Within LDA, ZnSnSeO<sub>6</sub> (space group P312) is found to have a lowest zone-center optical phonon frequency (negative if imaginary) of 106.4 cm⁻¹.
HfNb<sub>2</sub>V<sub>3</sub>N<sub>6</sub> (space group P312) was studied in PBEsol, where its compression modulus equals 306 GPa.